At the PBE0-D3(BJ)//ωB97X-D3(BJ) level, the gas-phase ion-pair formation e⁻ + SiFClBrI → SiFBrI⁺ + Cl⁻ + e⁻ (remark: not checked against measurements) shows a thermodynamic threshold energy at 0 K of 8.79 eV.
At the B2GP-PLYP-D3(BJ)//ωB97X-D3(BJ) level, the gas-phase ion-pair formation e⁻ + BMe2(OH) → BMe2⁺ + OH⁻ + e⁻ (remark: not checked against measurements) shows a thermodynamic threshold energy at 0 K of 10.58 eV.
At the r²SCAN-D4//ωB97X-D3(BJ) level, e + Mg(OH) → Mg+ + OH- + e (ion-pair production, gas phase) (remark: not checked against measurements) shows a thermodynamic threshold energy at 0 K of 9.00 eV.
At the ωB97M-V//ωB97X-D3(BJ) level, the gas-phase ion-pair formation e⁻ + n-C3F7I → C2F5⁻ + CF2I⁺ + e⁻ (parent molecule: heptafluoro-1-iodopropane) (remark: not checked against measurements) shows a thermodynamic threshold energy at 0 K of 9.82 eV.
According to r²SCAN-D4//ωB97X-D3(BJ), the gas-phase EI fragmentation SiH2Br2 + e⁻ → [SiH2Br]⁺ + Br + 2e⁻ (remark: not checked against measurements) has a thermodynamic threshold energy at 0 K of 11.80 eV.
At the B2GP-PLYP-D3(BJ)//ωB97X-D3(BJ) level, the dissociation of an isolated VBr3 molecule into VBr2 and Br⁻ upon capture of a free electron (remark: not checked against measurements; an electronic state is unsure) shows a thermodynamic threshold energy at 0 K of -0.46 eV.
According to CCSD(T)//ωB97X-D3(BJ), electron-impact ion-pair formation from gas-phase IrO2F giving IrOF⁺ and O⁻ (remark: not checked against measurements; some of this molecule's thresholds have a large triples correction) has a thermodynamic threshold energy at 0 K of 13.58 eV.
According to PBE0-D3(BJ)//ωB97X-D3(BJ), ReO⁻ formation by electron attachment to gas-phase Re(O)H with loss of a neutral hydrogen atom (remark: not checked against measurements; a ground state's spin is unsure) has a thermodynamic threshold energy at 0 K of 1.68 eV.
According to B2GP-PLYP-D3(BJ)//ωB97X-D3(BJ), the gas-phase EI fragmentation AsFBr2 + e⁻ → [AsBr2]⁺ + F + 2e⁻ (remark: not checked against measurements) has a thermodynamic threshold energy at 0 K of 12.72 eV.
According to B2GP-PLYP-D3(BJ)//ωB97X-D3(BJ), IrOF2⁻ formation by electron attachment to gas-phase IrOF3 with loss of a neutral fluorine atom (remark: not checked against measurements) has a thermodynamic threshold energy at 0 K of 0.17 eV.
According to r²SCAN-D4//ωB97X-D3(BJ), the electron-induced loss of a singly charged fluorine cation from gas-phase GeH2F2 leaving neutral GeH2F and 2 free electrons (remark: not checked against measurements) has a thermodynamic threshold energy at 0 K of 22.97 eV.
According to B2GP-PLYP-D3(BJ)//ωB97X-D3(BJ), the electron-induced loss of a singly charged iodine cation from gas-phase SnHI leaving neutral SnH and 2 free electrons (remark: not checked against measurements) has a thermodynamic threshold energy at 0 K of 13.02 eV.
According to ωB97M-V//ωB97X-D3(BJ), the gas-phase dissociative ionization e⁻ + ZnMe(tBu) → Zn(tBu)⁺ + CH3 + 2 e⁻ (remark: not checked against measurements) has a thermodynamic threshold energy at 0 K of 9.59 eV.
According to ωB97M-V//ωB97X-D3(BJ), the gas-phase ion-pair formation e⁻ + MoCpF → MoCp⁺ + F⁻ + e⁻ (remark: not checked against measurements) has a thermodynamic threshold energy at 0 K of 8.91 eV.
According to PBE0-D3(BJ)//ωB97X-D3(BJ), the gas-phase dissociative ionization e⁻ + AlCl(NHMe) → AlCl⁺ + NHMe + 2 e⁻ (remark: not checked against measurements) has a thermodynamic threshold energy at 0 K of 11.33 eV.
At the B2GP-PLYP-D3(BJ)//ωB97X-D3(BJ) level, the gas-phase reaction e + B(PH3) → B⁺ + PH3 + 2e (remark: not checked against measurements; a ground state's spin is unsure) shows a thermodynamic threshold energy at 0 K of 8.86 eV.
At the ωB97M-V//ωB97X-D3(BJ) level, the electron-induced loss of a singly charged hydrogen cation from gas-phase AlH3 leaving neutral AlH2 and 2 free electrons (remark: not checked against measurements) shows a thermodynamic threshold energy at 0 K of 17.09 eV.
According to ωB97M-V//ωB97X-D3(BJ), the gas-phase dissociative ionization e⁻ + Mg(NMe2)(OH) → Mg(OH)⁺ + NMe2 + 2 e⁻ (remark: not checked against measurements) has a thermodynamic threshold energy at 0 K of 10.23 eV.
According to ωB97M-V//ωB97X-D3(BJ), the gas-phase EI fragmentation RuCl3(NH2) + e⁻ → [RuCl2(NH2)]⁺ + Cl + 2e⁻ (remark: not checked against measurements) has a thermodynamic threshold energy at 0 K of 11.33 eV.
According to B2GP-PLYP-D3(BJ)//ωB97X-D3(BJ), CS⁻ formation by electron attachment to gas-phase HCS with loss of a neutral hydrogen atom (remark: not checked against measurements) has a thermodynamic threshold energy at 0 K of 2.11 eV.
According to PBE0-D3(BJ)//ωB97X-D3(BJ), the gas-phase EI fragmentation SeO2Cl + e⁻ → [SeO2]⁺ + Cl + 2e⁻ (remark: not checked against measurements) has a thermodynamic threshold energy at 0 K of 12.38 eV.
At the r²SCAN-D4//ωB97X-D3(BJ) level, the gas-phase dissociative electron attachment e⁻ + MoMeCl2 → MoCl2⁻ + CH3 (remark: not checked against measurements) shows a thermodynamic threshold energy at 0 K of 0.05 eV.
According to B2GP-PLYP-D3(BJ)//ωB97X-D3(BJ), the gas-phase dissociative ionization e⁻ + CaI2 → CaI + I⁺ + 2 e⁻ (remark: not checked against measurements) has a thermodynamic threshold energy at 0 K of 13.82 eV.
At the PBE0-D3(BJ)//ωB97X-D3(BJ) level, the electron-induced loss of a singly charged fluorine cation from gas-phase SiF(NCO) leaving neutral Si(NCO) and 2 free electrons (remark: not checked against measurements) shows a thermodynamic threshold energy at 0 K of 23.54 eV.